Calculated properties

According to r²SCAN+rVV10 + SOC, a single H atom adsorbed on free-standing puckered SnS monolayer (remark: such values missed their lab check) has a transition level (-/+) above E_v of 0.98 eV, a transition level (-/+) below E_c of 0.80 eV and a position of the +1/-1 defect transition level relative to E_vac of -3.98 eV.
At the r²SCAN+rVV10 + SOC level, Pt vacancy (V_Pt) in an unsupported 1T-PtS2 monolayer (remark: such values missed their lab check) shows a double donor level (+/2+) above E_v of -0.88 eV, a double donor level (+/2+) below E_c of 2.89 eV, a position of the +2/+1 defect transition level relative to E_vac of -7.48 eV, a donor level (0/+) above E_v of 0.27 eV, a donor level (0/+) below E_c of 1.75 eV and a position of the +1/0 defect transition level relative to E_vac of -6.33 eV.
According to hybrid DFT (HSE06), neighbouring Se vacancies within a single Se atomic plane of free-standing monolayer 1T-SnSe2 (remark: a shallow level, mostly set by the cell's size; depends on the cell's size; such values missed their lab check) has a double donor level (+/2+) above E_v of 0.68 eV, a double donor level (+/2+) below E_c of 0.84 eV and a position of the +2/+1 defect transition level relative to E_vac of -5.90 eV.
At the r²SCAN+rVV10 + SOC level, Bi_ad on free-standing ML h-BN (remark: its spin or shape changed in this method; such values missed their lab check) shows a donor level (0/+) above E_v of 0.17 eV and a position of the +1/0 defect transition level relative to E_vac of -5.88 eV.
According to hybrid DFT (HSE06), a platinum-for-gallium substitution (PtGa) in wurtzite gallium nitride (remark: spin-orbit coupling matters here, and is left out; less sure for a partly filled d or f shell; a charge may not be stable; the host's gap may be too narrow) has a double acceptor level (2-/-) above E_v of 3.04 eV and a double acceptor level (2-/-) below E_c of 0.17 eV.
At the hybrid DFT (HSE06) level, the silicon–germanium complex (SiAl–GeAl) in w-aluminum nitride (most stable configuration of each charge state) (remark: its two charges lie on unlike sites or axes; not checked against measurements) shows a transition level (2-/0) above E_v of 5.35 eV, a pressure derivative of the (0/-2) level position above the valence-band maximum of 21 meV/GPa and a pressure coefficient of the energy separation from the (0/-2) level up to the CBM of 23 meV/GPa.
At the r²SCAN with HSE06 band edges level, iodine at a substitutional site (ISi) in diamond cubic silicon shows a double donor level (+/2+) above E_v of 0.40 eV, a double donor level (+/2+) below E_c of 0.74 eV, a donor level (0/+) above E_v of 0.99 eV and a donor level (0/+) below E_c of 0.15 eV.
At the DD-r²SCAN level, the vacancy–phosphorus complex (VSi–PC) in 4H-silicon carbide (Si at the h site, C at the k site, total moment 0 μB for q = -1 and 1 μB for q = -2, metastable geometry for q = -2) (remark: the same atoms are lower as another defect) shows a double acceptor level (2-/-) above E_v of 2.64 eV and a double acceptor level (2-/-) below E_c of 0.86 eV.
According to dielectric-dependent range-separated hybrid r²SCAN, Co on Mo's site in free-standing monolayer 2H-MoTe2 (remark: the defect holds the carrier little better than the perfect sheet does; such values missed their lab check) has a double acceptor level (2-/-) above E_v of 1.89 eV, a double acceptor level (2-/-) below E_c of 0.01 eV and a position of the -1/-2 defect transition level relative to E_vac of -3.51 eV.
According to hybrid DFT (HSE06), F on O's site in HfO2 (Pca21) (on the O site with 3 Hf neighbours at a mean 2.10 Å, net spin 1 μB at charge 0 and 0 μB at charge -1, in a metastable form at charge 0) (remark: one charge is never the lowest (negative U)) has an acceptor level (-/0) above E_v of 5.37 eV and an acceptor level (-/0) below E_c of 0.72 eV.
At the DD-RSH-CAM level, a manganese-for-silicon substitution (MnSi) in beta-silicon nitride (remark: less sure for a partly filled d or f shell; this method missed its lab check) shows a donor level (0/+) above E_v of 0.73 eV, a donor level (0/+) below E_c of 6.15 eV, an acceptor level (-/0) above E_v of 1.33 eV, an acceptor level (-/0) below E_c of 5.55 eV, a double acceptor level (2-/-) above E_v of 3.03 eV and a double acceptor level (2-/-) below E_c of 3.86 eV.
At the DFT (r2SCAN) level, a platinum-for-gallium substitution (PtGa) in zinc-blende gallium arsenide (total magnetization (μB): 2 for q = +1, 3 for q = 0) (remark: the spin is unsure; this method missed its lab check) shows a donor level (0/+) above E_v of 0.15 eV and a donor level (0/+) below E_c of 0.81 eV.
According to HSE06 on r²SCAN geometries, thallium interstitial in amorphous SiO2 (lowest-energy site per supercell, averaged over supercells) (remark: not checked against measurements; a learned potential made the glass; a charge between them is left out, as it didn't stay on the guest; inside a band) has a transition level (+/3+) above E_v of -0.62 eV.
According to hybrid DFT (HSE06), the hydrogen–zinc complex (H_i–Zn_Ga) in InGaZnO4 (IGZO) (P2/m, monoclinic) (cation-ordered cell, M = 1 μB at charge +1, M = 0 μB at charge 0) has a donor level (0/+) above E_v of 0.15 eV and a donor level (0/+) below E_c of 2.87 eV.
At the dielectric-dependent range-separated hybrid r²SCAN level, an adatom of S on the S face on free-standing monolayer WSSe (Janus 2H) (remark: depends on the cell's size; a charge is only barely stable; such values missed their lab check) shows a donor level (0/+) above E_v of 0.05 eV, a donor level (0/+) below E_c of 2.71 eV and a position of the +1/0 defect transition level relative to E_vac of -6.06 eV.
At the r²SCAN with HSE06 band edges level, an antimony-for-sulfur substitution (SbS) in zinc-blende cadmium sulfide (F-43m, cubic) (remark: a charge may not be stable; an unsure finite-size correction; may be too deep; this method missed its lab check) shows a transition level (3+/5+) above E_v of 0.03 eV and a transition level (3+/5+) below E_c of 2.07 eV.
According to DD-RSH-CAM, ruthenium in an interstitial position (Ru_i) in zinc-blende aluminum phosphide (F-43m, cubic) (remark: a lower state may be missing; less sure for a partly filled d or f shell; this method missed its lab check) has a double donor level (+/2+) above E_v of 0.82 eV, a double donor level (+/2+) below E_c of 1.67 eV, a donor level (0/+) above E_v of 1.39 eV and a donor level (0/+) below E_c of 1.10 eV.
At the PBEsol on r²SCAN geometries level, an added aluminum atom in densified amorphous SiO2 (lowest-energy site per supercell, averaged over supercells) (remark: not checked against measurements; the glass is a bond-switching model) shows a transition level (+/3+) above E_v of 1.64 eV and a donor level (0/+) above E_v of 4.10 eV.
At the r²SCAN with HSE06 band edges level, a molybdenum-for-aluminum substitution (MoAl) in ordered In0.125Al0.875N (Cm, monoclinic) (ordered alloy, Wyckoff position 4b, coordinated by 4 N at an average distance of 1.90 Å) (remark: less sure for a partly filled d or f shell; the host's gap may be too narrow) shows a double donor level (+/2+) above E_v of 1.77 eV, a double donor level (+/2+) below E_c of 2.76 eV, a donor level (0/+) above E_v of 3.53 eV and a donor level (0/+) below E_c of 1.00 eV.
According to DD-r²SCAN, C on O's site in monoclinic ZrO2 (P21/c) (in its lowest form at each charge) (remark: its two charges lie on unlike sites or axes; not checked against measurements) has a transition level (2-/3+) above E_v of 3.36 eV, a pressure derivative of the (+3/-2) level position above the valence-band maximum of 18 meV/GPa and a pressure coefficient of the energy separation from the (+3/-2) level up to the CBM of -16 meV/GPa.
According to hybrid DFT (HSE06), Fe on C's site in C (Fd-3m) (remark: less sure for a partly filled d or f shell; the host's gap may be too narrow; this method missed its lab check) has a donor level (0/+) above E_v of 0.40 eV, a donor level (0/+) below E_c of 4.89 eV, an acceptor level (-/0) above E_v of 3.99 eV and an acceptor level (-/0) below E_c of 1.31 eV.
At the G0W0 from r²SCAN + r²SCAN relaxation energies level, interstitial Al in alpha-TeO2 (P41212) (remark: a lower state may be missing; the host's gap may be too narrow; the carriers probably lie mostly on the host's atoms; not converged with the cell's size; not checked against measurements) shows a transition level (+/3+) above E_v of 2.36 eV.
According to rev-vdW-DF2, isolated zirconium adatom on an unsupported 2H-MoS2 monolayer (remark: the same atoms are lower as another defect; such values missed their lab check) has a donor level (0/+) above E_v of 0.69 eV, a donor level (0/+) below E_c of 1.04 eV, a position of the +1/0 defect transition level relative to E_vac of -5.47 eV, an acceptor level (-/0) above E_v of 1.98 eV, an acceptor level (-/0) below E_c of -0.25 eV and a position of the 0/-1 defect transition level relative to E_vac of -4.18 eV.
According to DFT (r2SCAN), an antimony-for-aluminum substitution (SbAl) in alpha-alumina (spin state with total moment 1 μB for defect charge -3 and 0 μB for defect charge -4, metastable form of the defect at charge -3) (remark: one charge is never the lowest (negative U); an unsure charge correction; this method missed its lab check) has a transition level (4-/3-) above E_v of 6.53 eV and a transition level (4-/3-) below E_c of 0.62 eV.